Computed values

| crystal | system | method | remark | result |
|---|---|---|---|---|
| reaction of the F⁻ anion with the silicon nitride model compound Si(NHSiH₃)(NH₂)₂-NH₂ to break the Si–N bond under aqueous conditions | 3 added explicit waters, c(etchant) = 1 mol/L, along the associative path | r2SCAN-D4/SMD//B3LYP-D4 | this method missed its lab check | Gibbs energy of the reactant complex relative to the separated reactants (25 °C) 18.8 kJ/mol; Gibbs energy of the first transition state relative to the separated reactants (Si-F forms, 25 °C) 63.0 kJ/mol; Gibbs energy of the first intermediate relative to the separated reactants (adduct, 25 °C) 34.4 kJ/mol; Gibbs energy of the second transition state relative to the separated reactants (H transfer, 25 °C) 32.6 kJ/mol; Gibbs energy of the second intermediate relative to the separated reactants (adduct, 25 °C) 24.7 kJ/mol; Gibbs energy of the third transition state relative to the separated reactants (Si-N breaks, 25 °C) 48.2 kJ/mol |
| hydrolytic cleavage of the germanium–tin bond of the GeSn model compound GeF₃-SnH₃ by H2O in an aqueous medium | pure water, 3 explicit water molecules added, via the associative pathway | ωB97M-V/C-PCM//B3LYP-D4 | this method missed its lab check | Gibbs energy of the reactant complex relative to the separated reactants (25 °C) 40.5 kJ/mol; Gibbs energy of the first intermediate relative to the separated reactants (adduct, 25 °C) 35.0 kJ/mol; Gibbs energy of the second transition state relative to the separated reactants (Ge-Sn breaks and 2 H transfers, 25 °C) 167.8 kJ/mol; Gibbs energy of the second intermediate relative to the separated reactants (with the bond broken and a new group on the center, 25 °C) 168.9 kJ/mol; Gibbs energy of the third transition state relative to the separated reactants (H transfer, 25 °C) 175.6 kJ/mol; Gibbs energy of the product complex relative to the separated reactants (25 °C) 44.8 kJ/mol |
| aqueous Si-H hydrolysis of the SiGe model cluster Si(GeH₃)(SiH₃)(OH)-H by H2O | extra explicit H2O: 3, medium: pure water, mechanism: direct with no adduct | LC-ωPBE-D3(BJ)/SMD//B3LYP-D4 | this method missed its lab check | Gibbs energy of the reactant complex relative to the separated reactants (25 °C) 12.1 kJ/mol; Gibbs energy of the transition state relative to the separated reactants (Si-O forms, Si-H breaks and 3 H transfers, 25 °C) 107.2 kJ/mol; Gibbs energy of the product complex relative to the separated reactants (25 °C) -60.1 kJ/mol |
| aqueous reaction of HF with Si(NH₂)₂F–NHSiH₃ (a molecular model of silicon nitride) to cleave the Si–N linkage | 2 added explicit waters, c(etchant) = 1 mol/L, along the associative path | LC-ωPBE-D3(BJ)/SMD//B3LYP-D4 | this method missed its lab check | Gibbs energy of the reactant complex relative to the separated reactants (25 °C) 20.7 kJ/mol; Gibbs energy of the first intermediate relative to the separated reactants (adduct, 25 °C) -49.1 kJ/mol; Gibbs energy of the second transition state relative to the separated reactants (Si-O forms and 2 H transfers, 25 °C) 7.9 kJ/mol; Gibbs energy of the second intermediate relative to the separated reactants (adduct, 25 °C) -84.1 kJ/mol; Gibbs energy of the third intermediate relative to the separated reactants (adduct, 25 °C) -35.2 kJ/mol; Gibbs energy of the fourth transition state relative to the separated reactants (H transfer, 25 °C) -34.1 kJ/mol |
| the aqueous oxidation of the Si-Si bond of SiH(OH)-SiH2 in the ring SiH(OH)(SiH2)4 (a cluster model of amorphous silicon) by HO2⁻ | 3 further explicit waters, etchant at 1 mol/L, multistep oxidation | r2SCAN-D4/SMD//B3LYP-D4 | this method missed its lab check | Gibbs energy of the reactant complex relative to the separated reactants (25 °C) -19.0 kJ/mol; Gibbs energy of the first transition state relative to the separated reactants (Si-O forms, 25 °C) 10.6 kJ/mol; Gibbs energy of the intermediate relative to the separated reactants (adduct, 25 °C) -11.5 kJ/mol; Gibbs energy of the second transition state relative to the separated reactants (Si-O forms, Si-Si breaks, O-O breaks and H transfer, 25 °C) -18.3 kJ/mol; Gibbs energy of the product complex relative to the separated reactants (25 °C) -529.3 kJ/mol |
| aqueous cleavage of the B-O bond of [B(OH)F2-OSiH3]⁻ (a cluster model of borosilicate glass) by HF with H3O⁺ | 3 further explicit waters, etchant at 1 mol/L, its parts already together, dissociative path | r2SCAN-D4/SMD//B3LYP-D4 | this method missed its lab check | Gibbs energy of the reactant complex relative to the separated reactants (25 °C) -10.3 kJ/mol; Gibbs energy of the first transition state relative to the separated reactants (B-O breaks and 2 H transfers, 25 °C) 37.2 kJ/mol; Gibbs energy of the intermediate relative to the separated reactants (with the bond broken and nothing in its place, 25 °C) 32.2 kJ/mol; Gibbs energy of the product complex relative to the separated reactants (25 °C) -19.4 kJ/mol |
| the aqueous cleavage of the Si-N bond of Si(NH2)3-NHSiH3 (a cluster model of silicon nitride) by H3PO4 | 3 further explicit waters, etchant at 1 mol/L, associative path | ωB97M-V/C-PCM//B3LYP-D4 | this method missed its lab check | Gibbs energy of the reactant complex relative to the separated reactants (25 °C) -1.0 kJ/mol; Gibbs energy of the first transition state relative to the separated reactants (Si-O forms, 25 °C) 12.3 kJ/mol; Gibbs energy of the first intermediate relative to the separated reactants (adduct, 25 °C) -31.0 kJ/mol; Gibbs energy of the second transition state relative to the separated reactants (2 H transfers, 25 °C) -6.5 kJ/mol; Gibbs energy of the second intermediate relative to the separated reactants (adduct, 25 °C) -57.9 kJ/mol; Gibbs energy of the third transition state relative to the separated reactants (2 H transfers, 25 °C) 18.1 kJ/mol |
| the aqueous cleavage of the Ti-O bond of Ti(OH)2F-OTi(OH)3 (a cluster model of TiO2) by HF | 3 further explicit waters, etchant at 1 mol/L, a path on which the metal first binds the new group | PBE0-D3(BJ)/SMD//B3LYP-D4 | this method missed its lab check; includes the metal's uptake of water; the metal may hold too few waters; forms with a further bridge, which can be much lower, were left out | Gibbs energy of the reactant complex relative to the separated reactants (25 °C) -2.8 kJ/mol; Gibbs energy of the first transition state relative to the separated reactants (Ti-F forms and H transfer, 25 °C) 16.0 kJ/mol; Gibbs energy of the first intermediate relative to the separated reactants (with the bond whole and a new group other than water on the metal, 25 °C) -33.0 kJ/mol; Gibbs energy of the second transition state relative to the separated reactants (H transfer, 25 °C) -2.3 kJ/mol; Gibbs energy of the second intermediate relative to the separated reactants (with the bond whole and a new group other than water on the metal, 25 °C) -8.5 kJ/mol; Gibbs energy of the third transition state relative to the separated reactants (Ti-O breaks, 25 °C) 11.3 kJ/mol |
| the aqueous cleavage of the Sn-O bond of Sn(OH)3-OGa(OH)2(H2O) (a cluster model of an oxide of In, Ga, Zn or Sn, such as IGZO or ITO) by HCl | 3 further explicit waters, etchant at 1 mol/L, its parts already together, a path on which the metal first binds the new group | ωB97M-V/SMD//B3LYP-D4 | this method missed its lab check; includes the metal's uptake of water; the metal may hold too few waters; forms with a further bridge, which can be much lower, were left out | Gibbs energy of the reactant complex relative to the separated reactants (25 °C) -87.2 kJ/mol; Gibbs energy of the first transition state relative to the separated reactants (Sn-Cl forms, 25 °C) -49.6 kJ/mol; Gibbs energy of the first intermediate relative to the separated reactants (with the bond whole and a new group other than water on the metal, 25 °C) -76.5 kJ/mol; Gibbs energy of the second transition state relative to the separated reactants (2 H transfers, 25 °C) -64.0 kJ/mol; Gibbs energy of the second intermediate relative to the separated reactants (with the bond whole and a new group other than water on the metal, 25 °C) -107.9 kJ/mol; Gibbs energy of the third transition state relative to the separated reactants (Sn-O breaks, 25 °C) -56.1 kJ/mol |
| aqueous-phase HOCl oxidation of the SiH₂(SiH₃)-SiH₃ cluster model of Si at its Si-Si bond | one-step oxidation pathway at c_etchant = 1 M, model with 3 additional explicit H₂O | ωB97M-V/SMD//B3LYP-D4 | this method missed its lab check | Gibbs energy of the reactant complex relative to the separated reactants (25 °C) 29.3 kJ/mol; Gibbs energy of the transition state relative to the separated reactants (2 Si-O bonds form, Si-Si breaks, O-Cl breaks and 2 H transfers, 25 °C) 113.8 kJ/mol; Gibbs energy of the product complex relative to the separated reactants (25 °C) -394.2 kJ/mol |
| the aqueous cleavage of the Ga-As bond of Ga(OH)2(H2O)-AsH2 (a cluster model of GaAs) by HF2⁻ | 3 further explicit waters, etchant at 1 mol/L, a path on which the metal first binds the new group | r2SCAN-D4/SMD//B3LYP-D4 | this method missed its lab check; includes the metal's uptake of water; the metal may hold too few waters | Gibbs energy of the reactant complex relative to the separated reactants (25 °C) -17.1 kJ/mol; Gibbs energy of the first transition state relative to the separated reactants (Ga-F forms, 25 °C) 16.8 kJ/mol; Gibbs energy of the first intermediate relative to the separated reactants (with the bond whole and a new group other than water on the metal, 25 °C) -27.7 kJ/mol; Gibbs energy of the second transition state relative to the separated reactants (H transfer, 25 °C) 31.3 kJ/mol; Gibbs energy of the second intermediate relative to the separated reactants (with the bond whole and a new group other than water on the metal, 25 °C) 23.3 kJ/mol; Gibbs energy of the product complex relative to the separated reactants (25 °C) -31.4 kJ/mol |
| aqueous reaction of HF with Si(NHSiH₃)(NH₂)₂–NHSiH₃ (a molecular model of silicon nitride) to cleave the Si–N linkage | 3 added explicit waters, c(etchant) = 1 mol/L, along the associative path | ωB97M-V/SMD//B3LYP-D4 | this method missed its lab check | Gibbs energy of the reactant complex relative to the separated reactants (25 °C) 3.6 kJ/mol; Gibbs energy of the first transition state relative to the separated reactants (Si-F forms, 25 °C) 12.7 kJ/mol; Gibbs energy of the first intermediate relative to the separated reactants (adduct, 25 °C) -46.7 kJ/mol; Gibbs energy of the second intermediate relative to the separated reactants (adduct, 25 °C) 21.4 kJ/mol; Gibbs energy of the third intermediate relative to the separated reactants (adduct, 25 °C) -5.7 kJ/mol; Gibbs energy of the product complex relative to the separated reactants (25 °C) -73.4 kJ/mol |
| the aqueous cleavage of the Ge-Si bond of Ge(SiH3)F2-SiH3 (a cluster model of SiGe) by OH⁻ | 3 further explicit waters, etchant at 1 mol/L, associative path | ωB97M-V/SMD//B3LYP-D4 | this method missed its lab check | Gibbs energy of the reactant complex relative to the separated reactants (25 °C) 20.0 kJ/mol; Gibbs energy of the intermediate relative to the separated reactants (adduct, 25 °C) -45.2 kJ/mol; Gibbs energy of the second transition state relative to the separated reactants (Ge-Si breaks and H transfer, 25 °C) 74.4 kJ/mol; Gibbs energy of the product complex relative to the separated reactants (25 °C) -81.7 kJ/mol |
| aqueous etch step in which water, assisted by NH₃, cleaves the Si-Si bond of the Si cluster model Si(SiH₃)₂(OH)-SiH₃ | 3 added explicit waters, c(etchant) = 1 mol/L, along the associative path | r2SCAN-D4/SMD//B3LYP-D4 | this method missed its lab check | Gibbs energy of the reactant complex relative to the separated reactants (25 °C) 4.3 kJ/mol; Gibbs energy of the first transition state relative to the separated reactants (Si-O forms and H transfer, 25 °C) 57.3 kJ/mol; Gibbs energy of the first intermediate relative to the separated reactants (adduct, 25 °C) 47.0 kJ/mol; Gibbs energy of the second intermediate relative to the separated reactants (with the bond broken and a new group on the center, 25 °C) 34.2 kJ/mol; Gibbs energy of the third transition state relative to the separated reactants (H transfer, 25 °C) 26.4 kJ/mol; Gibbs energy of the product complex relative to the separated reactants (25 °C) -71.1 kJ/mol |
| the aqueous cleavage of the Ta-O bond of TaO(OH)2-OTaO(OH)2 (a cluster model of Ta2O5) by Cl⁻ | 3 further explicit waters, etchant at 1 mol/L, a path on which the metal first binds the new group | PBE0-D3(BJ)/SMD//B3LYP-D4 | this method missed its lab check; includes the metal's uptake of water; the metal may hold too few waters; forms with a further bridge, which can be much lower, were left out | Gibbs energy of the reactant complex relative to the separated reactants (25 °C) -58.7 kJ/mol; Gibbs energy of the first transition state relative to the separated reactants (Ta-Cl forms, 25 °C) -23.3 kJ/mol; Gibbs energy of the intermediate relative to the separated reactants (with the bond whole and a new group other than water on the metal, 25 °C) -42.9 kJ/mol; Gibbs energy of the second transition state relative to the separated reactants (Ta-O breaks, 25 °C) -2.3 kJ/mol; Gibbs energy of the product complex relative to the separated reactants (25 °C) -15.8 kJ/mol |
| reaction of Si(OSiH₃)₂(OH)–OH (model compound for SiO₂) with HF and the H₃O⁺ ion that cleaves the Si–O linkage in water | 3 extra explicit H2O, [preassociated etchant] = 1 M, associative mechanism | LC-ωPBE-D3(BJ)/SMD//B3LYP-D4 | this method missed its lab check | Gibbs energy of the reactant complex relative to the separated reactants (25 °C) 24.5 kJ/mol; Gibbs energy of the first transition state relative to the separated reactants (Si-F forms and H transfer, 25 °C) 76.3 kJ/mol; Gibbs energy of the first intermediate relative to the separated reactants (adduct, 25 °C) 51.0 kJ/mol; Gibbs energy of the second intermediate relative to the separated reactants (adduct, 25 °C) 37.3 kJ/mol; Gibbs energy of the third intermediate relative to the separated reactants (adduct, 25 °C) 40.8 kJ/mol; Gibbs energy of the fourth intermediate relative to the separated reactants (adduct, 25 °C) 27.5 kJ/mol |